DFT results

180° DW on (10$\bar{1}$0) in wurtzite-type ZnS, IDB* zigzag inversion domain boundary, -2% biaxial strain perpendicular to the c axis / r²SCAN (remark: not checked against measurements) / domain wall formation energy (DWE): 180.7 mJ/m² / areal energy barrier for rigid domain-wall motion by one step: 284.4 mJ/m² / polarisation difference between the two domains separated by the wall: 134.4 μC/cm2
the 180° domain wall on (010) in polar orthorhombic (Pca21) Hf0.982Si0.018O2, with the tetragonal pattern reversed and the polar layers in register, which is locally Pbca, one random arrangement of 168 sites / LDA on r2SCAN+rVV10 geometries (remark: not checked against measurements) / domain wall formation energy (DWE): -41 mJ/m² / mean barrier for the wall to move one step, held flat (with oxygen staying in its cation tetrahedron): 512 mJ/m²